crystal; space group; case; functional; remark; result
beta-Si3N4; -; O_i; r2SCAN with HSE06 band edges; -; "unpaired electrons (charge +1) 1; unpaired electrons (charge 0) 0.00; unpaired electrons (charge -1) 1; unpaired electrons (charge -2) 0.00"
monoclinic As2Se3; P21/c; As on Se's site, site 4e at 0.13 0.62 0.6; r2SCAN+rVV10 with HSE06 band edges; further charges may be stable; "unpaired electrons (charge +1) 0.00; unpaired electrons (charge 0) 1; unpaired electrons (charge -1) 0.00"
Li7TaO6 (lithium tantalum oxide); R3; Mg_Li, Wyck. 3a, frac. coords. 0 0 0; r2SCAN with HSE06 band edges; further charges may be stable; "unpaired electrons (charge +1) 0.00; unpaired electrons (charge 0) 1"
AlVO4 (aluminum vanadium oxide); P-1; Mo_V, 2i site at (0.48, 0.2, 0.38); r2SCAN with HSE06 band edges; further charges may be stable; "unpaired electrons (charge +1) 0.00; unpaired electrons (charge 0) 1"
Ca2Al2Hf2O9; Pbcn; Si on Al's site; r2SCAN with HSE06 band edges; -; "unpaired electrons (charge +1) 0.00; unpaired electrons (charge 0) 1; unpaired electrons (charge -1) 0.00"
LiCuO; I4/mmm; interstitial Cu; r2SCAN with HSE06 band edges; -; "unpaired electrons (charge +1) 0.00; unpaired electrons (charge 0) 1; unpaired electrons (charge -1) 0.00"
monoclinic AlNbO4; -; Si_Al; r2SCAN with HSE06 band edges; further charges may be stable; "unpaired electrons (charge +1) 0.00; unpaired electrons (charge 0) 1"
MgCdTe2 (magnesium cadmium telluride); P3m1; Ni_Mg; r2SCAN+rVV10 with HSE06 band edges; -; "unpaired electrons (charge +1) 3; unpaired electrons (charge 0) 2; unpaired electrons (charge -1) 1"
La4Al2O9 (lanthanum aluminum oxide); P21/c; La_i; r2SCAN with HSE06 band edges; -; "unpaired electrons (charge +3) 0.00; unpaired electrons (charge +2) 1; unpaired electrons (charge +1) 2; unpaired electrons (charge 0) 1; unpaired electrons (charge -1) 2"
ZnTe; F-43m; Cr on Zn's site; r2SCAN+rVV10 with HSE06 band edges; further charges may be stable; "unpaired electrons (charge +1) 3; unpaired electrons (charge 0) 4; unpaired electrons (charge -1) 5"
Ag2BeSnSe4; I-42m; Cr on Sn's site; r2SCAN+rVV10 with HSE06 band edges; further charges may be stable; "unpaired electrons (charge 0) 2; unpaired electrons (charge -1) 3"
metacinnabar (HgS); -; Cr_Hg; r2SCAN+rVV10 with HSE06 band edges; further charges may be stable; "unpaired electrons (charge +2) 2; unpaired electrons (charge +1) 3"
Sr3MgPtO6 (strontium magnesium platinum oxide); R-3c; F_O; r2SCAN with HSE06 band edges; -; "unpaired electrons (charge +1) 0.00; unpaired electrons (charge 0) 1; unpaired electrons (charge -1) 0.00"
BaSiN2; Cmce; C on N's site, site 8e at 0.25 0.4 0.25; r2SCAN with HSE06 band edges; -; "unpaired electrons (charge +1) 2; unpaired electrons (charge 0) 1; unpaired electrons (charge -1) 0.00"
NaDySe2; R-3m; Se vacancy; r2SCAN+rVV10 with HSE06 band edges; further charges may be stable; "unpaired electrons (charge +2) 0.00; unpaired electrons (charge +1) 1; unpaired electrons (charge 0) 0.00"
NaS2; I-42d; N on S's site, site 16e at 0.12 0.65 0.65; r2SCAN with HSE06 band edges; -; "unpaired electrons (charge +1) 0.00; unpaired electrons (charge 0) 1; unpaired electrons (charge -1) 0.00"
AlSiP; P3m1; O_P, Wyck. 1b, frac. coords. 1/3 2/3 0.09; r2SCAN with HSE06 band edges; -; "unpaired electrons (charge +1) 0.00; unpaired electrons (charge 0) 1"
Ca2Al2O5 (calcium aluminum oxide); Fmmm; Li_Ca; r2SCAN with HSE06 band edges; further charges may be stable; "unpaired electrons (charge 0) 1; unpaired electrons (charge -1) 0.00"
Ba6Sc2Al4O15 (barium scandium aluminum oxide); P2/c; V_O, Wyckoff position 4g (0.32, 0.18, 0.69); r2SCAN with HSE06 band edges; further charges may be stable; "unpaired electrons (charge +2) 0.00; unpaired electrons (charge 0) 0.00; unpaired electrons (charge -1) 1; unpaired electrons (charge -2) 0.00"
β-NbON; -; N_O; r2SCAN with HSE06 band edges; -; "unpaired electrons (charge 0) 1; unpaired electrons (charge -1) 0.00"
cubic diamond (C); -; Bi_C; r2SCAN with HSE06 band edges; -; "unpaired electrons (charge +1) 0.00; unpaired electrons (charge 0) 1; unpaired electrons (charge -1) 0.00"
HfS2 (hafnium sulfide); P63/mmc; Sc_Hf; r2SCAN+rVV10 with HSE06 band edges; further charges may be stable; "unpaired electrons (charge 0) 1; unpaired electrons (charge -1) 0.00"
Ca3In2As4; Pnnm; Sn on In's site; r2SCAN+rVV10 with HSE06 band edges; -; "unpaired electrons (charge +1) 0.00; unpaired electrons (charge 0) 1"
ZrP2O7; Pnnm; Ta on Zr's site; r2SCAN with HSE06 band edges; "further charges may be stable; The perfect crystal gains by a distortion that a defect or a carrier set off in another calculation, so it is probably unstable at 0 K, and these numbers are for the undistorted form"; "unpaired electrons (charge +1) 0.00; unpaired electrons (charge 0) 1"